Computed values

Calculations on gaseous Co(MeCp)2 (name: bis(methylcyclopentadienyl)cobalt) with ωB97M-V//ωB97X-D3(BJ) yield a Co(3d) character of the attached electron's orbital at the anion's equilibrium geometry of 89 %, a C(2p) character of the attached electron's orbital at the anion's equilibrium geometry of 9 % and a r.m.s. radius of the attached electron's orbital in the geometry-optimised anion of 1.1 Å.

With ωB97M-V//ωB97X-D3(BJ), we obtain for gaseous Co(MeCp)(CO)2 (name: dicarbonyl(methylcyclopentadienyl)cobalt) (remark: spin-contaminated) a Co(3d) character of the attached electron's orbital at the anion's equilibrium geometry of 60 %, a C(2p) character of the attached electron's orbital at the anion's equilibrium geometry of 22 %, a C(2s) character of the attached electron's orbital at the anion's equilibrium geometry of 12 %, a fraction of the relaxed anion's excess-electron orbital outside the occupied free-atom shells of 4 % and a r.m.s. radius of the attached electron's orbital in the geometry-optimised anion of 1.6 Å.